First-principles data

We ran rSCAN on InB5N3As3 (space group No. 8) (remark: doubtful) and found that its electronic DOS in a window of about ±0.4 eV centered on the Fermi energy is 0.034 states/eV per atom.